Computed values

| crystal | space group | theory | mass per unit volume [g/cc] | average distance from each atom to its closest neighbor [angstrom] | length of lattice vector a [angstrom] | unit cell dimension b [angstrom] | c [angstrom] | mean In-site bond distance (CN = 6) [angstrom] |
|---|---|---|---|---|---|---|---|---|
| AlIn2N3 | No. 71 | DFT-r2SCAN | 7.345 | 2.166 | 3.133 | 4.523 | 9.528 | 2.287 |